First-principles data

Q: What does r2SCAN give for TaWSi4 [P4/mmm]?
A: The D_calc is 9.48 g/cm^3, the energy above the lowest-energy combination of other phases is 39 meV/atom, the crystal binding energy relative to isolated atoms is 6.11 eV per atom and the electronic density of states at the Fermi level N(EF) is 0.18 per eV per atom.

When RhTe2 (Pa-3) is measured, the density is 8.89 g/cm³ (pyrite, polycrystal, X-ray density from lattice parameter).
Task: estimate the r2SCAN result for RhTe2 [Pa-3].
Answer: D_calc 8.66 g/cm^3, energy above the lowest-energy combination of other phases 37 meV/atom, crystal binding energy relative to isolated atoms 3.76 eV per atom and electronic density of states at the Fermi level N(EF) 0.66 per eV per atom

Q: What does r2SCAN+rVV10 give for AgInTeSe [I212121]?
A: The D_calc is 5.86 g/cm^3, the energy above the lowest-energy combination of other phases is 11 meV/atom and the crystal binding energy relative to isolated atoms is 3.16 eV per atom.

Q: What does r2SCAN give for Zr₂MgO₅ [#63]?
A: The D_calc is 4.42 g/cm^3, the energy above the lowest-energy combination of other phases is 56 meV/atom and the crystal binding energy relative to isolated atoms is 6.90 eV per atom.

Q: What does r2SCAN give for Ga₂Sc₄O [#227]?
A: The D_calc is 4.61 g/cm^3, the energy above the lowest-energy combination of other phases is 68 meV/atom, the crystal binding energy relative to isolated atoms is 4.84 eV per atom and the electronic density of states at the Fermi level N(EF) is 0.36 per eV per atom.

Q: What does r2SCAN give for In₅CdTm₂ [#55]?
A: The D_calc is 9.06 g/cm^3, the energy above the lowest-energy combination of other phases is -6 meV/atom and the electronic density of states at the Fermi level N(EF) is 0.36 per eV per atom.

Q: What does r2SCAN give for Cs2HfO3 [Cmcm]?
A: The D_calc is 6.33 g/cm^3, the energy above the lowest-energy combination of other phases is -71 meV/atom and the crystal binding energy relative to isolated atoms is 5.40 eV per atom.

Task: estimate the r2SCAN result for Bi₂NiHf₄ [#140].
Answer: D_calc 12.65 g/cm^3, energy above the lowest-energy combination of other phases 10 meV/atom, crystal binding energy relative to isolated atoms 5.26 eV per atom and electronic density of states at the Fermi level N(EF) 0.87 per eV per atom